First-principles data

r2SCAN gives the (10-11) surface of GaRhF6 in R-3 (ending in half a plane of Ga over F) a surface energy of 1.23 J/m2. r2SCAN predicts that the ZrCuGa (101̄2) surface in P6₃/mmc, No. 194 (top layer CuGa, then 2 Zr) has a surface energy of 1.55 J/m2. r²SCAN+rVV10 gives the (001) surface of beta-TeO2 in Pbca (ending in Te over 2 O) a surface energy of 0.37 J/m2. r2SCAN predicts that the (110) surface of AuCu3-type YIn3 in Pm-3m (ending in half a plane of In over YIn) has a surface energy of 0.85 J/m2. r2SCAN gives the MnInCr₄S₈ (110) surface in F4̄3m, No. 216 (top layer a half layer of S, then Cr, a half layer of S and MnInCr₂S₄) a surface energy of 0.89 J/m2. r2SCAN gives the spinel Ge₃N₄ (110) surface (top layer a half layer of N, then a half layer of Ge, a half layer of N and Ge₂N₂) a surface energy of 2.54 J/m2. r2SCAN gives the Bi₃In₅S₁₂ (201̄) surface in C2/m, No. 12 (top layer a half layer of In, then 2 S) a surface energy of 0.42 J/m2. r2SCAN predicts that the MnCu₄Sn (100) surface in F4̄3m, No. 216 (top layer a half layer of Mn, then 2 Cu) has a surface energy of 1.39 J/m2. r2SCAN gives the ε-Cu₃Sb (011) surface (top layer Sb, then Cu) a surface energy of 0.73 J/m2. r²SCAN+U predicts that the beta-MnB₄O₇ (010) surface (top layer O, then 2 B, Mn, 4 O and 2 O) has a surface energy of 0.77 J/m2. r2SCAN gives the cubic perovskite SrGeO₃ (110) surface (top layer a half layer of O, then SrGeO) a surface energy of 1.29 J/m2. r2SCAN predicts that the TmZnSn₂ (112) surface in P4/nmm, No. 129 (top layer Sn, then Tm₂Zn₂Sn₂) has a surface energy of 0.80 J/m2. r2SCAN predicts that the (001) surface plane of Dy₂O₂(SO₄) in C2/c, No. 15 (top layer Dy, then O) has a surface energy of 1.05 J/m2. r2SCAN gives the aragonite-type SrCO₃ (100) surface (top layer CO₃, then 2 Sr) a surface energy of 0.59 J/m2. r2SCAN gives the (40-1) surface of NiV2S4 in C2/m (ending in half a plane of NiS2 over V) a surface energy of 0.65 J/m2. r2SCAN predicts that the (110) surface of Y2RuIrGa in Imm2 (ending in half a plane of Ga over Y) has a surface energy of 1.48 J/m2. r²SCAN+rVV10 gives the NaHoSe₂ (101̄4) surface in R3̄m, No. 166 (top layer NaHoSe₂, then NaHoSe₂) a surface energy of 0.57 J/m2. r2SCAN predicts that the LaNi₂As₂ (100) surface in P4/nmm, No. 129 (top layer LaNi₂As₂, then LaNi₂As₂) has a surface energy of 1.02 J/m2. r²SCAN+rVV10 predicts that the Ag₂Ti₂P₂S₁₁ (101) surface in Pnma, No. 62 (top layer 2 S, then AgS₃) has a surface energy of 0.38 J/m2. r2SCAN gives the ZrGeSb (101) surface in P4/nmm, No. 129 (top layer Sb, then Ge) a surface energy of 1.18 J/m2. r2SCAN predicts that the Ba₄RhO₆ (022̄1) surface in R3̄c, No. 167 (top layer a half layer of Ba₂Rh, then O) has a surface energy of 0.78 J/m2. r2SCAN gives the Fe₃Co₄Ge (001) surface in P4/mmm, No. 123 (top layer a half layer of FeGe, then 2 Co) a surface energy of 2.48 J/m2. r²SCAN+rVV10 predicts that the (100) surface of TlF in Pbcm (ending in Tl over F) has a surface energy of 0.18 J/m2. r2SCAN gives the Sc₄GeAs₂Se (001) surface in P2/m, No. 10 (top layer a half layer of AsSe, then 2 Sc) a surface energy of 1.46 J/m2.